r²SCAN gives NiAs-type AlP (P63/mmc) a largest phonon frequency in the Brillouin zone of 458 1/cm, a ⟨ωph⟩ of 257 1/cm, a Debye temperature ΘD based on the mean phonon frequency ⟨ω⟩ of 492 K, a maximum phonon gap of 0 1/cm, a ZPVE of 47.7 meV atom⁻¹ and a specific isochoric heat capacity cv at T = 298 K of 0.751 J g⁻¹ K⁻¹. In the lab, AlP (F-43m) shows a Debye temperature of 687 K (300 K).
r²SCAN+rVV10 predicts that Ba3Se2S (P-3m1, trigonal) has a largest phonon frequency in the Brillouin zone of 235 1/cm, a highest long-wavelength LO phonon frequency ωLO of 235 1/cm, a ⟨ωph⟩ of 110 1/cm, a Debye temperature ΘD based on the mean phonon frequency ⟨ω⟩ of 210 K, a maximum phonon gap of 0 1/cm and a ZPVE of 20.4 meV atom⁻¹.
r²SCAN+rVV10 gives RbI3 (Pnma, orthorhombic) a largest phonon frequency in the Brillouin zone of 165 1/cm, a highest long-wavelength LO phonon frequency ωLO of 165 1/cm, a ⟨ωph⟩ of 67 1/cm, a Debye temperature ΘD based on the mean phonon frequency ⟨ω⟩ of 129 K, a maximum phonon gap of 29 1/cm and a ZPVE of 12.5 meV atom⁻¹.
r²SCAN predicts that LiTbSe2 (R-3m, rhombohedral) has a largest phonon frequency in the Brillouin zone of 312 1/cm, a highest long-wavelength LO phonon frequency ωLO of 311 1/cm, a ⟨ωph⟩ of 137 1/cm, a Debye temperature ΘD based on the mean phonon frequency ⟨ω⟩ of 263 K, a maximum phonon gap of 0 1/cm and a ZPVE of 25.5 meV atom⁻¹.
r²SCAN+rVV10 gives InSiTe3 (P-31m, trigonal) a largest phonon frequency in the Brillouin zone of 489 1/cm, a ⟨ωph⟩ of 145 1/cm, a Debye temperature ΘD based on the mean phonon frequency ⟨ω⟩ of 278 K, a maximum phonon gap of 119 1/cm, a ZPVE of 26.9 meV atom⁻¹ and a specific isochoric heat capacity cv at T = 298 K of 0.223 J g⁻¹ K⁻¹.
r²SCAN gives CaSnRuO6 (P-31c) (remark: may be too low, without LO-TO splitting) a largest phonon frequency in the Brillouin zone of 686 1/cm.
r²SCAN+rVV10 gives HgVO3 (P-1) a largest phonon frequency in the Brillouin zone of 1032 1/cm, a highest long-wavelength LO phonon frequency ωLO of 1017 1/cm, a ⟨ωph⟩ of 350 1/cm, a Debye temperature ΘD based on the mean phonon frequency ⟨ω⟩ of 672 K, a maximum phonon gap of 99 1/cm and a ZPVE of 65.1 meV atom⁻¹.
r²SCAN predicts that Tl2Mg(SeO4)2·6H2O (P21/c, monoclinic) has a largest phonon frequency in the Brillouin zone of 3514 1/cm, a highest long-wavelength LO phonon frequency ωLO of 3514 1/cm, a ⟨ωph⟩ of 877 1/cm, a Debye temperature ΘD based on the mean phonon frequency ⟨ω⟩ of 1682 K, a maximum phonon gap of 1649 1/cm and a ZPVE of 163.1 meV atom⁻¹.
r²SCAN+rVV10 gives PbCPH6Cl3 (Pm, monoclinic) a largest phonon frequency in the Brillouin zone of 3146 1/cm and a highest long-wavelength LO phonon frequency ωLO of 3146 1/cm.
r²SCAN gives ordered W0.75Mo0.25 (Immm, orthorhombic) a largest phonon frequency in the Brillouin zone of 268 1/cm, a ⟨ωph⟩ of 173 1/cm, a Debye temperature ΘD based on the mean phonon frequency ⟨ω⟩ of 333 K, a maximum phonon gap of 0 1/cm, a ZPVE of 32.3 meV atom⁻¹ and a specific isochoric heat capacity cv at T = 298 K of 0.145 J g⁻¹ K⁻¹.
r²SCAN predicts that La2Sn2O7 (Fd-3m) has a largest phonon frequency in the Brillouin zone of 703 1/cm, a ⟨ωph⟩ of 324 1/cm, a Debye temperature ΘD based on the mean phonon frequency ⟨ω⟩ of 621 K, a maximum phonon gap of 57 1/cm, a ZPVE of 60.2 meV atom⁻¹ and a specific isochoric heat capacity cv at T = 298 K of 0.349 J g⁻¹ K⁻¹.
r²SCAN predicts that YCoGe2 (Cmcm, orthorhombic) has a largest phonon frequency in the Brillouin zone of 322 1/cm, a ⟨ωph⟩ of 169 1/cm, a Debye temperature ΘD based on the mean phonon frequency ⟨ω⟩ of 325 K, a maximum phonon gap of 15 1/cm, a ZPVE of 31.5 meV atom⁻¹ and a specific isochoric heat capacity cv at T = 298 K of 0.319 J g⁻¹ K⁻¹.
r²SCAN gives Bi2RuO6 (P42/mnm) (remark: may be too low, without LO-TO splitting) a largest phonon frequency in the Brillouin zone of 649 1/cm.
r²SCAN+U gives KCrV2O7 (P2/c) a largest phonon frequency in the Brillouin zone of 1046 1/cm, a ⟨ωph⟩ of 399 1/cm, a Debye temperature ΘD based on the mean phonon frequency ⟨ω⟩ of 765 K, a maximum phonon gap of 123 1/cm, a ZPVE of 74.2 meV atom⁻¹ and a specific isochoric heat capacity cv at T = 298 K of 0.655 J g⁻¹ K⁻¹.
r²SCAN+U gives NiBO3 (R-3c) (remark: has imaginary modes; may be too low, without LO-TO splitting) a largest phonon frequency in the Brillouin zone of 1226 1/cm.
r²SCAN predicts that ordered Mg0.25Zn0.75S (I-42m, tetragonal) has a largest phonon frequency in the Brillouin zone of 395 1/cm, a highest long-wavelength LO phonon frequency ωLO of 395 1/cm, a ⟨ωph⟩ of 223 1/cm, a Debye temperature ΘD based on the mean phonon frequency ⟨ω⟩ of 427 K, a maximum phonon gap of 39 1/cm and a ZPVE of 41.4 meV atom⁻¹.